Calculated properties

formula	case	theory	remark	lower end of the estimated range of log10 of the oxidised Co versus SiO2 uptake-rate ratio at 150 °C	upper limit of log10 of the uptake rate on oxidised Co over that on SiO2 at 150 °C
wurtzite CoO(0001) with 5.7 bridging OH per nm² (a model of cobalt's native oxide) versus amorphous SiO2 with 4.1 OH per nm²	initial uptake of Hf(NO3)4 with no inhibitor, precursor at 10 Pa	transition-state theory on r2SCAN+rVV10 (no better than guessing on published processes)	this method missed its lab check on sticking probabilities; first steps on ideal surfaces, not a film's selectivity; one patch of a glass that a learned potential made; the limits are for a further step that takes 1 s or no time; the slab has a lower form; this approach missed its lab check on selectivity; uptake on oxidised Co may be too high	0.0	1.8